Computed values

A (100)-oriented surface of anti-Th3P4-type La<sub>4</sub>Sb<sub>3</sub> (outermost layer half a layer of Sb, subsurface 2 La) was studied in r2SCAN+rVV10, where its outer atoms move out from slab middle (Sb) equals -0.10 Å.

The (100) surface of NbIr (space group Pmma) (ending in NbIr over NbIr) was studied in DFT (r2SCAN), where its outer atoms move out from slab middle (Nb) equals 0.13 Å and its outer atoms move out from slab middle (Ir) equals -0.17 Å.

A (011)-oriented surface of SeO<sub>2</sub> (space group P2<sub>1</sub>2<sub>1</sub>2<sub>1</sub>) (outermost layer O, subsurface Se, O and O) was studied in r2SCAN+rVV10, where its outer atoms move out from slab middle (O) equals 0.08 Å.

A (010)-oriented surface of TaNiB (space group Cmcm) (outermost layer Ni, subsurface Ta) was studied in DFT (r2SCAN), where its outer atoms move out from slab middle (Ni) equals -0.04 Å.

Within DFT (r2SCAN), a (110)-oriented surface of C15 TaCr<sub>2</sub> (outermost layer half a layer of Cr, subsurface TaCr) is found to have an outer atoms move out from slab middle (Cr) of -0.25 Å.

A (100)-oriented surface of Sr<sub>3</sub>SiO<sub>5</sub> (space group P4/ncc) (outermost layer Sr, subsurface O) was studied in DFT (r2SCAN), where its outer atoms move out from slab middle (Sr) equals -0.11 Å.

Within DFT (r2SCAN), a (010)-oriented surface of CaNiGe<sub>2</sub> (space group Cmcm) (outermost layer Ge, subsurface Ca) is found to have an outer atoms move out from slab middle (Ge) of -0.24 Å.

Within DFT (r2SCAN), the (110) surface of FeSi (space group Pm-3m) (ending in FeSi over FeSi) is found to have an outer atoms move out from slab middle (Fe) of -0.07 Å and an outer atoms move out from slab middle (Si) of 0.07 Å.